Calculated properties

According to MS2, MgTiIrZn (space group F4̄3m, cubic) has an average volume per atom of 15.0 Å^3/atom.
At the SCAN+rVV10 level, TeSe3O8 (space group Ama2) (-3% uniaxial strain along [010]) shows a calculated direct band gap of 3.666 eV.
At the HSE06 level, LiMgSb (space group P63mc) shows a calculated E_gap of 1.61 eV.
According to PET-OMat-S (machine-learned potential), Zr₂BTe (space group R3̄m, rhombohedral) has a lowest zone-center optical phonon frequency (negative if imaginary) of 119.3 1/cm.